indium monoarsenide ((001)-plane biaxial strain: -2.4%, cell clamped out of plane) was studied in GFN1-xTB (tight binding), where its energy relative to the unstrained cell equals 11.90 meV/atom and its mean in-plane stress, positive in tension equals -2.999 GPa. Within GFN1-xTB (tight binding), monoclinic gallium sesquioxide ((100) in-plane biaxial strain of +2%) is found to have an energy relative to the unstrained cell of 3.207 meV/atom and a mean in-plane stress, positive in tension of 2.127 GPa. Fe₆PtNi (space group P4/mmm, No. 123) ((110) in-plane biaxial strain of -0.75%) was studied in EAM (force field) (remark: doubtful: it relaxed to a cell whose proportions differ from the given one's by over 8%), where its energy relative to the unstrained cell equals 0.748 meV/atom and its mean in-plane stress, positive in tension equals -1.389 GPa. Ge3Si7 (space group Cm) (+2.4% uniaxial strain along [100]) was studied in Tersoff (force field), where its energy relative to the unstrained cell equals 5.634 meV/atom and its uniaxial stress, positive in tension equals 3.608 GPa. TiSnS₄ (space group Imma, No. 74) (under uniaxial strain of -0.5% in the [010] direction) was studied in SevenNet-l3i5 (machine-learned potential), where its energy relative to the unstrained cell equals 0.087 meV/atom and its uniaxial stress, positive in tension equals -0.248 GPa. Within LDA, an ultrathin sheet of ordered TiS₁.₅Se₀.₅ (uniaxial ε = -1% along the shortest lattice translation) is found to have an energy relative to the unstrained cell of 1.003 meV/atom and a uniaxial stress, positive in tension of -0.752 N/m. ordered W₀.₅Mo₀.₅S₂ (space group P-6m2, No. 187) ((0001)-plane biaxial strain: +2%, cell clamped out of plane) was studied in PET-OMat-S+D3(BJ) (machine-learned potential), where its energy relative to the unstrained cell equals 11.53 meV/atom and its mean in-plane stress, positive in tension equals 5.124 GPa. Within SevenNet-0 (machine-learned potential), ZnCr2Se4 (space group Fd-3m) (-0.8% uniaxial strain along [111]) is found to have an energy relative to the unstrained cell of 0.293 meV/atom and a uniaxial stress, positive in tension of -0.547 GPa. SnGeSi14 (space group P-42m) (+1.6% biaxial strain in the (001) plane, other dimensions held) was studied in PBE, where its energy relative to the unstrained cell equals 6.188 meV/atom and its mean in-plane stress, positive in tension equals 2.860 GPa. EuNi₂As₂ (space group I4/mmm, No. 139) ((001) in-plane biaxial strain of -1.6%) was studied in SevenNet-l3i5 (machine-learned potential), where its energy relative to the unstrained cell equals 2.462 meV/atom and its mean in-plane stress, positive in tension equals -1.395 GPa. trigonal Te (space group P3221) (+1.2% uniaxial strain along [0001]) was studied in PBE+D3(BJ), where its energy relative to the unstrained cell equals 0.784 meV/atom and its uniaxial stress, positive in tension equals 0.665 GPa. Within PET-OMat-S (machine-learned potential), BaSrCr₂O₆ (space group Fm-3m, No. 225) ((001) in-plane biaxial strain of +2%) is found to have an energy relative to the unstrained cell of 4.254 meV/atom and a mean in-plane stress, positive in tension of 3.127 GPa. Within PET-OMAD-S (machine-learned potential), cubic NaTaO3 (space group Pm-3m) (+3% shear strain between [110] and [001]) is found to have an energy relative to the unstrained cell of 2.541 meV/atom and a shear stress of 2.226 GPa. Within PET-MAD-S 1.6 (machine-learned potential), ZnSO4 (space group Pnma) (-3% biaxial strain in the (100) plane, other dimensions held) is found to have an energy relative to the unstrained cell of 10.33 meV/atom and a mean in-plane stress, positive in tension of -5.138 GPa. Within GFN1-xTB (tight binding), ScB₇N₈ (space group Cm, No. 8) (under uniaxial strain of +1% in the [010] direction) is found to have an energy relative to the unstrained cell of 1.924 meV/atom and a uniaxial stress, positive in tension of 6.743 GPa. Fe15Co (space group Pm-3m) (-1% uniaxial strain along [001]) was studied in MEAM (force field), where its energy relative to the unstrained cell equals 0.490 meV/atom and its uniaxial stress, positive in tension equals -1.346 GPa. NaCl-type stannous selenide ((001) in-plane biaxial strain of -0.75%) was studied in rev-vdW-DF2, where its energy relative to the unstrained cell equals 1.461 meV/atom and its mean in-plane stress, positive in tension equals -1.124 GPa. Within MACE-MPA-0 (machine-learned potential), MnAuAl4 (space group I422) (-0.75% uniaxial strain along [001]) is found to have an energy relative to the unstrained cell of 0.431 meV/atom and a uniaxial stress, positive in tension of -1.146 GPa. Within LDA, InGa₃SeS₃ (space group P3m1, No. 156) ((0001)-plane biaxial strain: +1.6%, cell clamped out of plane) is found to have an energy relative to the unstrained cell of 4.530 meV/atom and a mean in-plane stress, positive in tension of 2.006 GPa. Within PBEsol, Pb₂FeNbO₆ (space group P4/mmm, No. 123) ((001) in-plane biaxial strain of +0.8%) (remark: doubtful) is found to have an energy relative to the unstrained cell of 1.132 meV/atom and a mean in-plane stress, positive in tension of 2.248 GPa. TaWCo₆ (space group P4/mmm, No. 123) (under uniaxial strain of -3.6% in the [110] direction) was studied in PET-OMat-S (machine-learned potential), where its energy relative to the unstrained cell equals 18.88 meV/atom and its uniaxial stress, positive in tension equals -14.84 GPa. Within GFN1-xTB (tight binding), In3AlN4 (space group C2/m) (-1% uniaxial strain along [001]) is found to have an energy relative to the unstrained cell of 1.013 meV/atom and a uniaxial stress, positive in tension of -2.523 GPa. LaIr3Si2 (space group P6/mmm) (-3% biaxial strain in the (0001) plane) was studied in PET-MAD-S 1.6 (machine-learned potential), where its energy relative to the unstrained cell equals 32.32 meV/atom and its mean in-plane stress, positive in tension equals -10.80 GPa. Within SevenNet-0 (machine-learned potential), Ga4Al2P3Sb3 (space group P-4m2) (+2.4% uniaxial strain along [110], other dimensions held) is found to have an energy relative to the unstrained cell of 3.222 meV/atom and a uniaxial stress, positive in tension of 1.715 GPa. ordered In₀.₅Ga₀.₅Se (space group I222, No. 23) (under uniaxial strain of -1% in the [010] direction) was studied in MACE-MPA-0 (machine-learned potential), where its energy relative to the unstrained cell equals 0.329 meV/atom and its uniaxial stress, positive in tension equals -0.398 GPa. Within PBE, BaSrHfTiO₆ (space group Cm, No. 8) (under uniaxial strain of -1% in the [001] direction) (remark: doubtful: the reference from which the result counts may be unsound) is found to have an energy relative to the unstrained cell of 1.141 meV/atom. CoNiGeSi (space group P21/m) (-3% biaxial strain in the (001) plane) was studied in PBEsol, where its energy relative to the unstrained cell equals 21.40 meV/atom and its mean in-plane stress, positive in tension equals -9.466 GPa. Mo2CuNiAl8 (space group P4/mmm) (-2.4% biaxial strain in the (100) plane) was studied in EAM (force field), where its energy relative to the unstrained cell equals 1.131 meV/atom and its mean in-plane stress, positive in tension equals -0.484 GPa. Within PBEsol, B₅P₃As₂ (space group R3m, No. 160) (uniaxially strained by +3% along [0001], zero transverse strain) is found to have an energy relative to the unstrained cell of 12.58 meV/atom and a uniaxial stress, positive in tension of 10.68 GPa. ordered Sn₀.₂₅Si₀.₂₅Ge₀.₅ (space group I-42d, No. 122) (under uniaxial strain of +1% in the [001] direction) was studied in GFN1-xTB (tight binding), where its energy relative to the unstrained cell equals 0.503 meV/atom and its uniaxial stress, positive in tension equals 0.641 GPa. Zn₂NCl (space group R3m, No. 160) ((0001) in-plane biaxial strain of +2%) was studied in PBE+D3(BJ), where its energy relative to the unstrained cell equals 7.366 meV/atom and its mean in-plane stress, positive in tension equals 3.607 GPa. Ba₂TiSnO₆ (space group P4/mmm, No. 123) ((001) in-plane biaxial strain of -0.75%) was studied in PET-OMat-S (machine-learned potential), where its energy relative to the unstrained cell equals 1.430 meV/atom and its mean in-plane stress, positive in tension equals -2.234 GPa.